Simulation summary

1. YSrSe2 in No. 166: r2SCAN+rVV10 number of electrons in occupied 4d states per Y atom 2.1, number of electrons in occupied 4p states per Se atom 5.0, EF-referenced center of mass of the occupied Se 4p partial DOS -4.74 eV
2. HfPtAl in P-62m: r²SCAN number of electrons in occupied 5d states per Hf atom 2.9, EF-referenced center of mass of the occupied Hf 5d partial DOS -2.69 eV, number of electrons in occupied 5d states per Pt atom 8.9, EF-referenced center of mass of the occupied Pt 5d partial DOS -4.35 eV, number of electrons in occupied 3p states per Al atom 2.4, EF-referenced center of mass of the occupied Al 3p partial DOS -3.51 eV
3. SnMnTl2F6 in No. 148: r2SCAN+U number of electrons in occupied 5s states per Sn atom 1.8, mean energy of the filled tin 5s states measured from the valence band edge -4.15 eV, number of electrons in occupied 5p states per Sn atom 0.8, mean energy of the filled tin 5p states measured from the valence band edge -5.72 eV, number of electrons in occupied 2p states per F atom 5.7, mean energy of the filled fluorine 2p states measured from the valence band edge -4.72 eV
4. Ca3Ni2Si4 in C2/m: r²SCAN number of electrons in occupied 3d states per Ni atom 9.0, EF-referenced center of mass of the occupied Ni 3d partial DOS -1.98 eV, number of electrons in occupied 3p states per Si atom 3.4, EF-referenced center of mass of the occupied Si 3p partial DOS -2.80 eV
5. IrNi4Ti in No. 12: r²SCAN number of electrons in occupied 3d states per Ti atom 2.9, EF-referenced center of mass of the occupied Ti 3d partial DOS -2.79 eV, number of electrons in occupied 3d states per Ni atom 8.8, EF-referenced center of mass of the occupied Ni 3d partial DOS -2.08 eV, number of electrons in occupied 5d states per Ir atom 8.0, EF-referenced center of mass of the occupied Ir 5d partial DOS -3.83 eV
6. Rh2ZrGe in Cmcm: r²SCAN number of electrons in occupied 4p states per Ge atom 2.8, EF-referenced center of mass of the occupied Ge 4p partial DOS -4.00 eV
7. SnIr2Si2 in No. 139: r²SCAN number of electrons in occupied 5d states per Ir atom 8.1, EF-referenced center of mass of the occupied Ir 5d partial DOS -3.97 eV, number of electrons in occupied 5s states per Sn atom 1.6, EF-referenced center of mass of the occupied Sn 5s partial DOS -7.28 eV, number of electrons in occupied 5p states per Sn atom 2.6, EF-referenced center of mass of the occupied Sn 5p partial DOS -3.76 eV
8. RuTiC in No. 189: r²SCAN number of electrons in occupied 3d states per Ti atom 2.8, EF-referenced center of mass of the occupied Ti 3d partial DOS -3.24 eV, number of electrons in occupied 4d states per Ru atom 7.0, EF-referenced center of mass of the occupied Ru 4d partial DOS -3.85 eV, number of electrons in occupied 2p states per C atom 3.4, EF-referenced center of mass of the occupied C 2p partial DOS -4.90 eV
9. Cs3AgF6 in I4/mmm: r²SCAN number of electrons in occupied 5p states per Cs atom 5.9, mean energy of the filled cesium 5p states measured from the valence band edge -5.99 eV, number of electrons in occupied 4d states per Ag atom 8.9, mean energy of the filled silver 4d states measured from the valence band edge -3.92 eV, number of electrons in occupied 2p states per F atom 5.7, mean energy of the filled fluorine 2p states measured from the valence band edge -2.35 eV
10. ZnCu2F8 in No. 124: r²SCAN number of electrons in occupied 3d states per Zn atom 9.9, mean energy of the filled zinc 3d states measured from the valence band edge -3.16 eV, number of electrons in occupied 3d states per Cu atom 8.8, mean energy of the filled copper 3d states measured from the valence band edge -2.13 eV, number of electrons in occupied 2p states per F atom 5.6, mean energy of the filled fluorine 2p states measured from the valence band edge -2.40 eV
11. AgSbS3 in No. 148: r2SCAN+rVV10 number of electrons in occupied 4d states per Ag atom 9.7, mean energy of the filled silver 4d states measured from the valence band edge -3.13 eV, number of electrons in occupied 5s states per Sb atom 1.4, mean energy of the filled antimony 5s states measured from the valence band edge -10.19 eV, number of electrons in occupied 5p states per Sb atom 2.5, number of electrons in occupied 3p states per S atom 4.6
12. InZnPdMg in No. 47: r²SCAN number of electrons in occupied 5p states per In atom 3.0, EF-referenced center of mass of the occupied In 5p partial DOS -3.53 eV
13. AlIr3Pu2 in No. 166: r²SCAN number of electrons in occupied 3p states per Al atom 1.9, EF-referenced center of mass of the occupied Al 3p partial DOS -3.65 eV
14. Cu3ZrSc2 in No. 123: r²SCAN number of electrons in occupied 3d states per Sc atom 1.9, EF-referenced center of mass of the occupied Sc 3d partial DOS -1.95 eV, number of electrons in occupied 4d states per Zr atom 3.3, EF-referenced center of mass of the occupied Zr 4d partial DOS -1.96 eV, number of electrons in occupied 3d states per Cu atom 9.7, EF-referenced center of mass of the occupied Cu 3d partial DOS -3.38 eV
15. AuLa6Te2 in No. 189: r2SCAN+rVV10 number of electrons in occupied 5s states per Te atom 1.6, EF-referenced center of mass of the occupied Te 5s partial DOS -12.10 eV, number of electrons in occupied 5p states per Te atom 4.2, EF-referenced center of mass of the occupied Te 5p partial DOS -3.97 eV
16. LaVSn in P4/nmm: r²SCAN number of electrons in occupied 5s states per Sn atom 1.4, EF-referenced center of mass of the occupied Sn 5s partial DOS -7.55 eV, number of electrons in occupied 5p states per Sn atom 3.2, EF-referenced center of mass of the occupied Sn 5p partial DOS -2.16 eV
17. BiGaNi5 in No. 123: r²SCAN number of electrons in occupied 6s states per Bi atom 1.7, EF-referenced center of mass of the occupied Bi 6s partial DOS -11.82 eV, number of electrons in occupied 6p states per Bi atom 3.5, EF-referenced center of mass of the occupied Bi 6p partial DOS -3.96 eV
18. InAgMg in No. 189: r²SCAN number of electrons in occupied 4d states per Ag atom 9.8, EF-referenced center of mass of the occupied Ag 4d partial DOS -5.55 eV, number of electrons in occupied 5s states per In atom 1.5, EF-referenced center of mass of the occupied In 5s partial DOS -5.61 eV, number of electrons in occupied 5p states per In atom 2.8, EF-referenced center of mass of the occupied In 5p partial DOS -3.14 eV
19. Ga8Cu2Pd in No. 12: r²SCAN number of electrons in occupied 4p states per Ga atom 2.0, EF-referenced center of mass of the occupied Ga 4p partial DOS -4.18 eV
20. Sc2SnPo4 in C2/m: r2SCAN+rVV10 number of electrons in occupied 6p states per Po atom 4.5, mean energy of the filled polonium 6p states measured from the valence band edge -2.62 eV
21. YBSe3 in No. 14: r²SCAN number of electrons in occupied 4d states per Y atom 1.7, number of electrons in occupied 2p states per B atom 2.3, number of electrons in occupied 4p states per Se atom 4.4, mean energy of the filled selenium 4p states measured from the valence band edge -2.47 eV
22. GaAgCu14 in No. 38: r²SCAN number of electrons in occupied 4p states per Ga atom 2.9, EF-referenced center of mass of the occupied Ga 4p partial DOS -4.21 eV
23. pyrochlore Ta2Sn2O7: r²SCAN number of electrons in occupied 5s states per Sn atom 1.8, mean energy of the filled tin 5s states measured from the valence band edge -4.44 eV, number of electrons in occupied 5p states per Sn atom 0.9, mean energy of the filled tin 5p states measured from the valence band edge -4.71 eV, number of electrons in occupied 5d states per Ta atom 2.3, mean energy of the filled tantalum 5d states measured from the valence band edge -6.09 eV
24. HgMg2S3 in No. 43: r²SCAN number of electrons in occupied 5d states per Hg atom 10, mean energy of the filled mercury 5d states measured from the valence band edge -5.75 eV, number of electrons in occupied 3p states per S atom 5.3, mean energy of the filled sulfur 3p states measured from the valence band edge -1.76 eV